Simulation summary

Task: estimate the DFT (PBEsol) result for PbCdSe2 (R-3m, #166) (biaxially strained by +3% in the (0001) plane).
Answer: atomic volume 25.9 Å3/atom